DFT results

r²SCAN+rVV10 gives the reaction SbH3(g) → SbH2* + H* (dissociative adsorption) at neighbouring atoms of two dimers in one row (bare Si and bare Si) on clean (001) surface of silicon with 2×1 periodicity (cell cross-section 2.36 nm² parallel to the surface) a zero-point correction to Ea from the adsorbed state of -0.06 eV, a zero-point energy correction to the transition-state energy relative to the separated reactants of -0.02 eV and a zero-point energy correction to the adsorption energy before reaction of 0.03 eV. r²SCAN+rVV10 gives the reaction O-WCl4* + GeH4 → O-WHCl3* + GeH3Cl (ligand swap with a co-reactant; following O-H* + WCl5 → O-WCl4* + HCl; the grafted W is bonded to one O and one OH of the surface) on α-cristobalite SiO2(101) with 4.9 single silanols per nm² (1.63 nm² cell) a zero-point correction to Ea from the adsorbed state of -0.02 eV, a zero-point energy correction to the transition-state energy relative to the separated reactants of 0.02 eV, a zero-point energy correction to the adsorption energy before reaction of 0.04 eV and a ΔE_ZPE of the overall reaction, from separated reactants to separated products of 0.01 eV.